{"formula": "CeNi2GaAs", "sg": "I4mm", "case": "(100) surface, 4.1 Å film", "xc": "PBEsol", "remark": "doubtful", "electronic DOS in a window of about ±0.2 eV centered on the Fermi energy [states/eV per atom]": 1.569}
{"formula": "CoPdGeSi", "sg": "P21", "case": "(100) surface, 4.7 Å film", "xc": "PBE", "electronic DOS in a window of about ±0.2 eV centered on the Fermi energy [states/eV per atom]": 0.560}
{"formula": "CaMg3F8", "sg": "Pm-3m", "xc": "WC", "calculated band-gap energy [eV]": 5.94}
{"formula": "W3TaS7Se", "sg": "P3m1, No. 156", "case": "neutral S vacancy (site 5 of 7), supercell size: 36 atoms", "xc": "GFN1-xTB (tight binding)", "electronic DOS in a window of about ±0.4 eV centered on the Fermi energy [states/eV per atom]": 0.278}